HSE06 on r²SCAN geometries predicts that an O atom (bonded to 2 In and 2 Zn; 2.90 Å from the defect) at an O vacancy (charge 0; the missing O was bonded to 2 In and 1 Zn; nearest metals In at 1.6 Å, In at 1.7 Å, Zn at 2.2 Å, Ga at 3.2 Å and Zn at 3.3 Å) in InGaZnO4 (amorphous, low density, 5.24 g/cm³) (remark: such values missed their lab check; a learned potential made the glass) has a ¹⁷O quadrupolar coupling constant C_Q of -1.61 MHz. LAK on r²SCAN geometries predicts that an O atom (bonded to 2 In, 1 Ga and 1 Zn; 3.21 Å from the defect) at an O vacancy holding one H (charge -1; as H on metal; the missing O was bonded to 3 In; nearest metals In at 1.4 Å, In at 2.1 Å, In at 2.3 Å, Zn at 2.9 Å and Zn at 3.3 Å) in amorphous In-Ga-Zn oxide (In:Ga:Zn = 4:2:3) (remark: such values missed their lab check; a learned potential made the glass; it may ionize in a larger cell; metals trap two of the electrons, and in HSE06 such forms are almost never as stable as charge +1) has a ¹⁷O quadrupolar coupling constant C_Q of 2.44 MHz.